| Formula | System | Method | Minimum K–As interatomic distance in charge state +1 [angstrom] | off-center displacement of K (charge state +1) [angstrom] | Minimum K–As interatomic distance in charge state -1 [angstrom] | off-center displacement of K (charge state -1) [angstrom] | Minimum K–As interatomic distance in charge state -2 [angstrom] | off-center displacement of K (charge state -2) [angstrom] |
|---|---|---|---|---|---|---|---|---|
| luzonite Ga<sub>0.75</sub>Al<sub>0.25</sub>As | K<sub>Al</sub> center, ordered alloy | DD-RSH-CAM | 2.93 | 1.20 | 2.78 | 0.81 | 2.89 | 0.91 |